Simulation summary

Within PET-OMAD-S (machine-learned potential), the barium lanthanum ruthenium antimonide Ba$_2$LaRu$_6$Sb$_6$ [Fmmm, #69] is found to have an average volume per atom of 22.6 A^3/atom.
Within HSE12s, the (110) surface of YZrCo2 [P4/mmm] (9.0 Å film) (remark: doubtful: it includes the strain energy of another functional's geometry) is found to have a surface energy of 4.75 J m-2.
A (001)-oriented surface of perovskite yttrium orthoscandate (film thickness 10.8 Å) was studied in HSE, where its average nearest-neighbor distance ⟨d$_{NN}$⟩ equals 2.091 Å, its separation of the film's two opposite outermost atomic planes equals 9.688 Å and its minimum nearest-neighbour distance equals 1.996 Å.
A (100)-oriented film of Ti-Co-Al compound TiCo$_2$Al (~9 Å thick, indexed on the ordered crystal's axes, outermost Al replaced by Ni) was studied in vdW-DF-C09 (remark: doubtful: the cells may be in different spin or electronic states, so their differences needn't come from the stated change), where its net spin moment equals 0.17 μB per atom.